Simulation summary

We ran r²SCAN+rVV10 on Hf2ZrAl (space group Pmm2) (remark: doubtful: it includes the strain energy of another functional's geometry) and found that its mixing enthalpy with respect to P-6m2 HfZr and P-6m2 HfAl is -55.41 meV/atom.